ωB97X-D3(BJ) gives CoCl2 + N2H4 → Co(NH2NH)Cl + HCl (gas-phase protonolysis) an internuclear separation of the reacting Co–Cl bond in the first reactant of 2.09 Å, a Mayer's bond order for the reacting cobalt-chlorine bond in the first-listed reactant of 1.13, a Hirshfeld stockholder charge of the first reactant's cobalt atom of 0.44 e, a length of the reacting H–N bond in the second reactant of 1.02 Å and a H–N Mayer bond order in the second reactant (reacting bond) of 0.99.

ωB97X-D3(BJ) predicts that the reactant complex of the gas-phase protolysis Co(tmeda)Cl2 + CH3OH → Co(tmeda)(CH3O)Cl + HCl (quartet; tmeda: tetramethylethylenediamine) has an interatomic distance R(Co-Cl) for the bond cleaved during the reaction of 2.28 Å, a Mayer bond order for the cobalt–chlorine bond that undergoes cleavage in the reaction of 0.74, an interatomic distance R(H-O) for the bond cleaved during the reaction of 0.97 Å, a Mayer bond order for the hydrogen–oxygen bond that undergoes cleavage in the reaction of 0.91, a distance between the Co and O atoms that become bonded in the reaction of 2.35 Å and a Mayer bond order for the cobalt–oxygen bond established in the course of the reaction of 0.21.

ωB97X-D3(BJ) predicts that gaseous CoCl2(NHMe2)⁺ (quintet, cation of: dichloro(dimethylamine)cobalt) has a center–ligand internuclear distance R(Co–Cl) of 2.050 Å, a r(Co-N) of 2.016 Å, a θ(Cl–Co–Cl) of 133 degrees and an angle between the Co–Cl and Co–N bonds of 112 degrees.

ωB97X-D3(BJ) predicts that gaseous CoCl2(OH)⁻ (quartet, anion of: dichloro(hydroxo)cobalt) has a center–ligand internuclear distance R(Co–Cl) of 2.250 Å, a r(Co-O) of 1.846 Å, a θ(Cl–Co–Cl) of 119 degrees, a smallest chlorine–cobalt–oxygen angle of 119 degrees and a largest Cl–Co–O bond angle of 122 degrees.